r2SCAN+rVV10 gives Pt3Cs2S4 (Fmmm) (at 300 K) a median velocity of phonons carrying heat along the worst-conducting direction of 0.84 km s⁻¹ and a median lifetime of the phonons responsible for heat conduction along the hardest heat-flow direction of 24 ps.
DFT-r2SCAN gives NbP2S8 (P-4n2) (at 300 K) a median group velocity of heat-carrying phonons along the direction of highest thermal conductivity of 1.5 km s⁻¹ and a median phonon lifetime (heat-carrying modes, κ_max direction) of 24 ps.
DFT-r2SCAN predicts that ULa3O6Cl3 (P63/m) (at 600 K) has a median group velocity of heat-carrying phonons along the direction of highest thermal conductivity of 1.8 km s⁻¹ and a median phonon lifetime (heat-carrying modes, κ_max direction) of 1.7 ps.
DFT-r2SCAN predicts that Hf2Gd2O5S2 (I4/mmm) (at 300 K) has a median velocity of phonons carrying heat along the worst-conducting direction of 1.9 km s⁻¹ and a median lifetime of the phonons responsible for heat conduction along the hardest heat-flow direction of 47 ps.
r2SCAN+rVV10 predicts that InAuSe2 (I-42m) (at 300 K) has a median group velocity of heat-carrying phonons along the direction of highest thermal conductivity of 1.3 km s⁻¹ and a median phonon lifetime (heat-carrying modes, κ_max direction) of 13 ps.
r2SCAN+rVV10 predicts that MoCr3Se8 (Pm) (at 300 K) has a median group velocity of heat-carrying phonons along the direction of highest thermal conductivity of 2.3 km s⁻¹ and a median phonon lifetime (heat-carrying modes, κ_max direction) of 27 ps.
DFT-r2SCAN predicts that RhSbS3 (Pnma) (at 600 K) has a median group velocity of heat-carrying phonons along the direction of highest thermal conductivity of 2.0 km s⁻¹ and a median phonon lifetime (heat-carrying modes, κ_max direction) of 4.5 ps.
r2SCAN+rVV10 gives gamma′-gallium selenide (at 300 K) a median group velocity of heat-carrying phonons along the direction of highest thermal conductivity of 1.8 km s⁻¹ and a median phonon lifetime (heat-carrying modes, κ_max direction) of 46 ps.
r2SCAN+rVV10 predicts that alpha-lead(II) oxide (at 300 K) has a median velocity of phonons carrying heat along the worst-conducting direction of 0.91 km s⁻¹ and a median lifetime of the phonons responsible for heat conduction along the hardest heat-flow direction of 34 ps.
r2SCAN+U gives BaNd2NiO5 (Immm) (at 300 K) a median group velocity of heat-carrying phonons along the direction of highest thermal conductivity of 2.2 km s⁻¹ and a median phonon lifetime (heat-carrying modes, κ_max direction) of 1.8 ps.
DFT-r2SCAN predicts that CrSmS3 (Pnma) (at 300 K) has a median group velocity of heat-carrying phonons along the direction of highest thermal conductivity of 2.0 km s⁻¹ and a median phonon lifetime (heat-carrying modes, κ_max direction) of 6.2 ps.
DFT-r2SCAN predicts that InTi2N (P63/mmc) (at 300 K) has a median velocity of phonons carrying heat along the worst-conducting direction of 2.7 km s⁻¹ and a median lifetime of the phonons responsible for heat conduction along the hardest heat-flow direction of 45 ps.
r2SCAN+rVV10 gives Pd2MnO6 (P-31m) (at 300 K) a median velocity of phonons carrying heat along the worst-conducting direction of 1.4 km s⁻¹ and a median lifetime of the phonons responsible for heat conduction along the hardest heat-flow direction of 45 ps.
DFT-r2SCAN gives NbKS2 (P63/mmc) (at 300 K) a median group velocity of heat-carrying phonons along the direction of highest thermal conductivity of 2.3 km s⁻¹ and a median phonon lifetime (heat-carrying modes, κ_max direction) of 14 ps.
DFT-r2SCAN predicts that PtMnBaO6 (P312) (at 600 K) has a median velocity of phonons carrying heat along the worst-conducting direction of 1.5 km s⁻¹ and a median lifetime of the phonons responsible for heat conduction along the hardest heat-flow direction of 6.8 ps.
r2SCAN+U gives WAlO4 (C2/m) (at 600 K) a median velocity of phonons carrying heat along the worst-conducting direction of 2.7 km s⁻¹ and a median lifetime of the phonons responsible for heat conduction along the hardest heat-flow direction of 6.7 ps.
DFT-r2SCAN predicts that AlCaGeF (P4/nmm) (at 300 K) has a median velocity of phonons carrying heat along the worst-conducting direction of 2.2 km s⁻¹ and a median lifetime of the phonons responsible for heat conduction along the hardest heat-flow direction of 16 ps.
DFT-r2SCAN gives Ba3Sc2O5S (P4/mmm) (at 600 K) a median group velocity of heat-carrying phonons along the direction of highest thermal conductivity of 2.3 km s⁻¹ and a median phonon lifetime (heat-carrying modes, κ_max direction) of 1.3 ps.
DFT-r2SCAN gives Gd2SrO4 (Pnma) (at 300 K) a median group velocity of heat-carrying phonons along the direction of highest thermal conductivity of 1.9 km s⁻¹ and a median phonon lifetime (heat-carrying modes, κ_max direction) of 3.9 ps.
r2SCAN+rVV10 gives GeP2S6 (R3) (at 600 K) a median group velocity of heat-carrying phonons along the direction of highest thermal conductivity of 3.0 km s⁻¹ and a median phonon lifetime (heat-carrying modes, κ_max direction) of 8.8 ps.
r2SCAN+rVV10 predicts that Yb3NdS6 (P21/m) (at 300 K) has a median velocity of phonons carrying heat along the worst-conducting direction of 1.4 km s⁻¹ and a median lifetime of the phonons responsible for heat conduction along the hardest heat-flow direction of 24 ps.
r2SCAN+rVV10 predicts that GeSeS (Pmm2) (at 300 K) has a median velocity of phonons carrying heat along the worst-conducting direction of 1.2 km s⁻¹ and a median lifetime of the phonons responsible for heat conduction along the hardest heat-flow direction of 29 ps.
DFT-r2SCAN predicts that CuBSe2 (C2/m) (at 600 K) has a median group velocity of heat-carrying phonons along the direction of highest thermal conductivity of 1.6 km s⁻¹ and a median phonon lifetime (heat-carrying modes, κ_max direction) of 1.3 ps.
r2SCAN+rVV10 predicts that HgZnSeS (R3m) (at 300 K) has a median velocity of phonons carrying heat along the worst-conducting direction of 1.3 km s⁻¹ and a median lifetime of the phonons responsible for heat conduction along the hardest heat-flow direction of 26 ps.